{"formula": "MgSiSb2", "sg": "Cm", "xc": "r²SCAN", "density [g/cm³]": 4.057, "mean distance to the nearest neighbour [Å]": 2.617, "lattice constant a [Å]": 14.44, "lattice constant b [Å]": 4.326, "lattice constant c [Å]": 7.841, "β of the conventional cell [°]": 98.42}